First-principles data

Formula, Symmetry, Case, Method, Remark, Surface energy [J/m2]
(11-20)-oriented Cd₄Se₃Te surface, "R3m, rhombohedral", t_film = 4.4 Å, r2SCAN, -, 0.27
(110)-oriented ZrAg₅ surface, "P4/mmm, tetragonal", t_film = 4.1 Å, LDA, doubtful: it includes the strain energy of another functional's geometry, 1.63
(100)-oriented Zr₃Al₂ surface, "P4₂/mnm, tetragonal", t_film = 11.4 Å, vdW-DF2, doubtful: it includes the strain energy of another functional's geometry, 1.62
(10-11)-oriented Ru₂Co₅ surface, "R-3m, rhombohedral", t_film = 11.0 Å, AM05, doubtful: it includes the strain energy of another functional's geometry, 2.87
CaAgF3, R3c, "(11-20) surface, 11.9 Å film", PBEsol, -, 0.45
(100)-oriented CaPdPtGe₂ surface, "P4/nmm, tetragonal", t_film = 8.6 Å, PBEsol, -, 1.08
RhPd3As8, R-3, "(0001) surface, 6.9 Å film", SevenNet-0 (machine-learned potential), "doubtful: the cells may differ in a second way, such as a distortion that only some of them made, so their differences needn't come from the stated change", 0.78
(100)-oriented V₆Mo surface, "C2/m, monoclinic", t_film = 4.4 Å, r2SCAN+SOC, -, 2.95
(100)-oriented barium metaniobate surface, "Pbam, orthorhombic", t_film = 6.1 Å, r2SCAN, -, 0.82
(001)-oriented manganese fluorotitanate surface, "Fm-3m, cubic", t_film = 11.9 Å, PBEsol, -, 0.27
Pb3S2Se, P21/m, "(010) surface, 12.0 Å film", r2SCAN, -, 0.16
TaAu5, P4/mmm, "(110) surface, 8.2 Å film", EAM (force field), -, 1.11
(100)-oriented La₃Ni₇Cu₂ surface, "C2/m, monoclinic", t_film = 8.2 Å, HISS, doubtful: it includes the strain energy of another functional's geometry, 1.30
Cd2ZnSeTe2, Cm, "(010) surface, 6.6 Å film", LDA, doubtful: it includes the strain energy of another functional's geometry, 0.47
(010)-oriented Ca₂AlTaO₆ surface, "P2₁/c, monoclinic", t_film = 5.4 Å, SevenNet-l3i5 (machine-learned potential), -, 1.08
(100)-oriented Co₂Zn₂Ga surface, "P4/mbm, tetragonal", t_film = 8.8 Å, PBEsol, -, 1.97